{"formula": "gaseous FeCpH(CO)2", "case": "name: dicarbonyl(cyclopentadienyl)hydridoiron", "xc": "B2GP-PLYP-D3(BJ)//ωB97X-D3(BJ)", "remark": "not checked against measurements; the double hybrid and the other functionals disagree; spin-contaminated", "EA_adiab [eV]": -0.48}
{"formula": "gaseous NiBr", "case": "name: nickel monobromide", "xc": "r2SCAN-D4//ωB97X-D3(BJ)", "remark": "not checked against measurements; the double hybrid and the other functionals disagree; a ground state's spin is unsure", "EA_adiab [eV]": 1.65}
{"formula": "gaseous SiF2I2", "case": "name: difluorodiiodosilane", "xc": "r2SCAN-D4//ωB97X-D3(BJ)", "remark": "not checked against measurements", "EA_adiab [eV]": 1.53, "anion vertical detachment energy [eV]": 2.77}
{"formula": "gaseous ZrH3", "case": "name: zirconium trihydride", "xc": "ωB97M-V//ωB97X-D3(BJ)", "remark": "not checked against measurements; a ground state's spin is unsure", "EA_adiab [eV]": 0.72, "anion vertical detachment energy [eV]": 0.83}
{"formula": "gaseous TiHF", "case": "name: fluorohydridotitanium", "xc": "ωB97M-V//ωB97X-D3(BJ)", "remark": "not checked against measurements; a ground state's spin is unsure; spin-contaminated", "EA_adiab [eV]": 0.67, "anion vertical detachment energy [eV]": 0.69}
{"formula": "gaseous Al2Cl6", "case": "name: aluminium trichloride dimer", "xc": "CCSD(T)//ωB97X-D3(BJ)", "remark": "not checked against measurements", "adiabatic EA (anion rearranges during geometry optimization) [eV]": 1.62, "anion VDE (rearranged anion structure) [eV]": 5.03}
{"formula": "gaseous Mo(O)H", "case": "name: hydridooxomolybdenum", "xc": "PBE0-D3(BJ)//ωB97X-D3(BJ)", "remark": "not checked against measurements; a ground state's spin is unsure", "EA_adiab [eV]": 1.21, "anion vertical detachment energy [eV]": 1.29}
{"formula": "gaseous SiH2(nBu)", "case": "name: butyldihydridosilicon", "xc": "PBE0-D3(BJ)//ωB97X-D3(BJ)", "remark": "this method's mean absolute error is over its lab check's limit", "EA_adiab [eV]": 1.14}
{"formula": "gaseous ZnMe(OiPr)", "case": "name: isopropoxo(methyl)zinc", "xc": "PBE0-D3(BJ)//ωB97X-D3(BJ)", "remark": "not checked against measurements; the ion is at best metastable", "EA_adiab [eV]": -0.15, "anion vertical detachment energy [eV]": 0.96}
{"formula": "gaseous GaMe2(vinyl)", "case": "name: dimethyl(vinyl)gallium", "xc": "ωB97M-V//ωB97X-D3(BJ)", "remark": "not checked against measurements; the ion is at best metastable", "EA_adiab [eV]": -0.07, "anion vertical detachment energy [eV]": 0.65}
{"formula": "gaseous C6H5O (SMILES Oc1[c]cccc1)", "xc": "ωB97M-V//ωB97X-D3(BJ)", "remark": "not checked against measurements", "EA_adiab [eV]": 1.72}
{"formula": "gaseous WOBr", "case": "name: bromooxotungsten", "xc": "r2SCAN-D4//ωB97X-D3(BJ)", "remark": "not checked against measurements; a ground state's spin is unsure", "EA_adiab [eV]": 1.52, "anion vertical detachment energy [eV]": 1.63}